With PBEsol, we obtain for a neutral titanium vacancy defect (Vac$_{\mathrm{Ti}}$) (site 1 of 3) in Ti$_{5}$TaAl$_{2}$C$_{4}$ (P$\bar{3}$m1, trigonal) (supercell of 48 atoms) a density of states within about 0.4 eV of the Fermi energy of 0.389 states/eV per atom.

With HISS, we obtain for the (101) surface plane of silver tetrabromomercurate (I$\bar{4}$2m, tetragonal) (film 16.1 angstroms in thickness) a calculated smallest valence-to-conduction band gap at the same k-point of 3.064 eV.

With r²SCAN0, we obtain for a neutral Tl interstitial in TlAlMo2O8 (P-3m1) (36-atom cell) a calculated widest gap in the density of states around E$_{F}$ of 4.173 eV, a calculated energy gap between occupied and unoccupied states of 0.649 eV, a net spin magnetic moment per cell of 1 Bohr magnetons and a largest atomic spin magnetic moment of 0.164 Bohr magnetons.

With MACE-MPA-0 (machine-learned potential), we obtain for Hf$_{2}$ZrTiN$_{2}$ (Amm2, orthorhombic) an incompressibility of 199 GPa.

With PBEsol+DMFT, we obtain for the (10-10) surface of AuCoS2 (R-3m) (5.7 Å film) a largest long-lived d-shell local moment in the paramagnetic state of 0.271 Bohr magnetons, an instantaneous d-shell moment (maximum over sites) of 1.405 Bohr magnetons and a quasiparticle mass renormalization of 1.329.

With r2SCAN, we obtain for a neutral H interstitial in PdPtSb2 (P-3m1) (36-atom cell, from the pure elements) a formation enthalpy of 1.1 eV.

Calculations on the (001) surface plane of IrCu (P4/nmm, tetragonal) (film 14.0 angstroms in thickness) with PBEsol yield a workfunction of 5.8 eV.

Calculations on ScAgSe2 (P-3m1) with PBEsol yield an arithmetic mean of the Voigt and Reuss shear moduli of 25.36 GPa, a Hill Young's modulus E$_{H}$ of 68.45 GPa, a C11 of 114.5 GPa, a C12 of 54.28 GPa, a C13 of 55.69 GPa and a C33 of 121.4 GPa.

Calculations on KAlSiO$_{4}$ (I$\bar{4}$, tetragonal) with HSE06 yield a unit-cell parameter a of 5.339 Å and a c of 7.618 Å.

Calculations on an isolated sheet of Hf$_{3}$Se$_{2}$ (I4/mmm, tetragonal) (2 layers thick) with r²SCAN+D3(BJ) (remark: doubtful) yield a workfunction of 3.9 eV.

With HSE06, we obtain for the (110) surface of Pd2Au2Cu (C2/m) (10.6 Å film) a workfunction of 4.9 eV.

Calculations on a (110)-oriented film of Rb$_{3}$Bi (ca. 10 Å thick, outermost rubidium exchanged for potassium) with r2SCAN yield a valence band maximum below the vacuum level of 2.8 eV.

Calculations on the (010) surface of Pb6S2SeTe3 (C2/m) (6.6 Å film) with HISS yield a valence band maximum below the vacuum level of 4.6 eV.

With PBEsol, we obtain for an oxygen-for-chlorine substitution (O$_{\mathrm{Cl}}$) in Rb$_{2}$AgCuBr$_{4}$Cl$_{2}$ (I4/mmm, tetragonal) (on 1 of 8 sublattice sites) (remark: doubtful: the moment doesn't fit the electron count, so bands are partly filled on this k-mesh) a net spin magnetic moment per cell of 0.718 Bohr magnetons and a largest atomic spin magnetic moment of 0.302 Bohr magnetons.

Calculations on the (0001) surface plane of Pt$_{2}$Ag (P$\bar{3}$m1, trigonal) (film 14.0 angstroms in thickness) with r²SCAN+SOC (remark: doubtful: it includes the strain energy of another functional's geometry) yield a surface energy γ of 1.2 J m⁻².

With LDA, we obtain for Nb10Sn7 (P-31m) a density of states within about 0.4 eV of the Fermi energy of 0.667 states/eV per atom.

With optB88-vdW, we obtain for InAl$_{2}$Ga$_{3}$Te$_{3}$Se$_{3}$ (Cm, monoclinic) (remark: doubtful: it includes the strain energy of another functional's geometry) an excess enthalpy over a mechanical mixture of Cm InGa$_{5}$Te$_{3}$Se$_{3}$ and Cm InAl$_{5}$Te$_{3}$Se$_{3}$ of -19.98 meV/atom.

With HSEsol, we obtain for the (100) surface plane of CsNaPo (P4/nmm, tetragonal) (film 10.7 angstroms in thickness) a calculated VBM–CBM gap of 2.0 eV.

With mBEEF, we obtain for a neutral carbon interstitial (C$_{\mathrm{i}}$) in Nb$_{4}$IrPd$_{3}$Si$_{4}$ (Pm, monoclinic) (24-atom cell, chemical potentials of the pure elements) (remark: doubtful: it includes the strain energy of another functional's geometry) a formation enthalpy of 1.9 eV.

With PET-OMat-S (machine-learned potential), we obtain for the (100) surface plane of BaScSi (P4/nmm, tetragonal) (film 7.2 angstroms in thickness) a surface energy γ of 0.7 J m⁻².

With WC, we obtain for the (110) surface plane of calcium nitride hydride (Fd$\bar{3}$m, cubic) (film 8.8 angstroms in thickness) a valence band maximum below the vacuum level of 2.4 eV.

With HSE06, we obtain for Bi substituting for Pb (site 1 of 2) in Pb2ZrNbO6 (R3m) (1 in 8) (remark: doubtful: a missing or small moment may come from starting with too little spin, or none) a density of states within about 0.4 eV of the Fermi energy of 0.128 states/eV per atom.

With PBEsol, we obtain for Pt substituting for Ge in Y5Ge3 (P63/mcm) (1 in 12) a substitution energy E$_{sub}$ of 0.3 eV.

With sX-LDA, we obtain for the (001) surface plane of rubidium tetrabromoaurate (P2$_{1}$/c, monoclinic) (film 8.7 angstroms in thickness) a valence band maximum below the vacuum level of 7.6 eV.